First-principles data

A Zr atom (in C5H5Zr; bonded to 5 C, and to 3 O of the surface) of the adsorbed product of the step O-H* + (O)2Zr(C5H5)(NMe2)* → (O)3Zr(C5H5)* + HNMe2 (earlier: ZrCp(NMe2)3 binds at O-H and loses NMe2 as HNMe2, then the grafted group loses NMe2 as HNMe2 to another O-H) on hydroxylated m-ZrO2(-111) slab with 4.5 bridge-bonded OH per nm² of surface (surface coverage 0.75 nm⁻²) was studied in PBEsol ΔSCF on r2SCAN+rVV10 geometries (remark: its lab check passed, but had no case like this; the product may have lower forms; less sure for a transition metal in a compound), where its zirconium 3d5/2 core-electron binding energy shift (ΔCEBE) from the same level in the substrate equals -0.18 eV.